{"compound": "W (110), bare", "system": "reaction [C2H5S]* + HfCl4 → Cl* + [C2H5S]HfCl3 at a full inhibitor layer of diethyl disulfide (bound by Et2S2 → 2 C2H5S*; 2.7 per nm²), 1.48 nm² slab cell, gas phase at 10 Pa", "method": "transition-state theory on rev-vdW-DF2//r²SCAN+rVV10", "remark": "not checked against measurements; with estimated vibrations", "Arrhenius activation energy for product desorption into the gas phase at 250 °C [eV]": 1.13, "lg(k_des/s⁻¹) for gaseous product desorption, T = 250 °C": 8.7}